First-principles data

| compound | case | theory | remark | average titanium Born charge along a [e] | bb component of the Born effective charge tensor averaged over Ti sites [e] | mean cc component of the Born effective charge tensor of Ti [e] | average germanium Born charge along a [e] | bb component of the Born effective charge tensor averaged over Ge sites [e] | mean cc component of the Born effective charge tensor of Ge [e] |
|---|---|---|---|---|---|---|---|---|---|
| coherent rutile TiO2/GeO2 multilayer with periodic (110) stacking | 2 and 2 cation planes in turn, stress-free, space group Pmma, the ideal rutile cell's axes a ≤ b | PBEsol on r2SCAN+rVV10 geometries | not checked against measurements | 5.48 | 5.48 | 7.65 | 4.67 | 4.67 | 4.46 |